RuP2O7 in P-1 by r²SCAN => RMS atomic displacement (O, a axis, 298 K) 0.094 angstrom, rms vibrational amplitude of O in the b direction at 298 K 0.096 angstrom, 298 K rms displacement ⟨u_c²⟩^(1/2) of oxygen atoms 0.090 angstrom
Sm(HCO2)3 in R3m by r²SCAN => maximum longitudinal piezoelectric modulus e 0.37 C/m², maximum d33 over all directions 5.1 pC/N, maximum shear piezoelectric coefficient d 9.9 pC/N, abs(dh) 2.2 pC/N, largest longitudinal piezoelectric voltage constant 79.2 mV m/N, largest squared thickness coupling factor 1.8 %